Q: What does r²SCAN give for Al1 F4 Li1 in P2<sub>1</sub>/c?
A: The crystallographic density D<sub>x</sub> is 3.15 g/cm^3, the signed distance to the hull of all other phases (positive above) is 8 meV per atom and the cohesive energy is 5.09 eV/atom.

Q: What does PBE give for Y3In in Pm-3m?
A: The crystallographic density D<sub>x</sub> is 5.50 g/cm^3, the cohesive energy is 4.00 eV/atom and the DOS at the Fermi level is 1.35 per eV per atom.

Q: What does r²SCAN give for Mg1 O4 Se1 in Cmcm?
A: The crystallographic density D<sub>x</sub> is 3.83 g/cm^3, the signed distance to the hull of all other phases (positive above) is -70 meV per atom and the cohesive energy is 4.17 eV/atom.

Q: What does r2SCAN+D4 give for Ge5Sb2Te5 in P3m1?
A: The crystallographic density D<sub>x</sub> is 6.04 g/cm^3 and the signed distance to the hull of all other phases (positive above) is 36 meV per atom.

Q: What does r²SCAN give for Be20 Fe2 Re1 in Fd-3m?
A: The crystallographic density D<sub>x</sub> is 3.99 g/cm^3, the cohesive energy is 4.09 eV/atom and the DOS at the Fermi level is 0.282 per eV per atom.

Q: What does r2SCAN+rVV10 give for Ag1 Rb1 Te1 in P4/nmm?
A: The crystallographic density D<sub>x</sub> is 5.54 g/cm^3, the signed distance to the hull of all other phases (positive above) is 30 meV per atom and the cohesive energy is 2.88 eV/atom.

In experiments on B2 F4 (P21/c), the density is 1.92 g/cm³ (monoclinic, calculated from unit cell).
Task: estimate the optB86b-vdW result for B2 F4 in P2<sub>1</sub>/c.
Answer: crystallographic density D<sub>x</sub> 2.02 g/cm^3 and signed distance to the hull of all other phases (positive above) 121 meV per atom

Task: estimate the PBE result for Mn1 O4 V1 in C2/c.
Answer: crystallographic density D<sub>x</sub> 3.71 g/cm^3, signed distance to the hull of all other phases (positive above) -3 meV per atom and cohesive energy 5.69 eV/atom